DFT results

According to r²SCAN ΔSCF on r²SCAN+rVV10 geometries, a surface Ni atom (bonded to 5 Si, and to 2 C of the adsorbate; 0.1 Å above the adsorbate-free surface's top heavy atom) beside reacted Pt(MeCp)Me3 (split into C2H6Pt (on Ni and Si), C6H7 (on Ni and Si) and CH3 (on Si)) on bare NiSi(010), in the setting Pnma, whose b is the shortest axis (coverage 0.89 per nm²) (remark: its lab check passed, but had no case like this; the thin slab distorts; the surface is metastable, as it has a lower form; other products may be lower) has a Ni 2p3/2 binding energy shift relative to the substrate peak of -0.92 eV, an initial-state term of ΔEB(Ni 2p3/2) relative to the substrate line of -0.62 eV and a final-state contribution to the Ni 2p3/2 core-level shift relative to the substrate peak of -0.30 eV.